DFT results

Tl3MnV2F9 (P-3m1) | r²SCAN+U | mean Bader charge on thallium atoms 0.88 e | mean Bader charge on manganese atoms 1.65 e | mean Bader charge on vanadium atoms 1.63 e | mean Bader charge on fluorine atoms -0.84 e